DFT results

Calculations on CuTe2I (P21/c) with r2SCAN+rVV10 yield an average Bader volume of Cu of 16.0 Å3, an average Bader volume of Te of 34.7 Å3 and an average Bader volume of I of 39.9 Å3.
Calculations on La<sub>2</sub>AgIn (Fm-3m, #225) with r2SCAN yield a mean Bader charge on lanthanum atoms of 1.28 e, a mean Bader charge on silver atoms of -1.07 e and a mean Bader charge on indium atoms of -1.50 e.
With r2SCAN+U, we obtain for Ca2CoReO6 (P21/c) a 46 component of the elastic stiffness tensor in Voigt notation of -0.5 GPa.
With r2SCAN, we obtain for BaCr<sub>5</sub>Se<sub>8</sub> (C2/m, #12) a shortest Cr–Se distance of 2.53 Å and a shortest Ba–Se distance of 3.40 Å.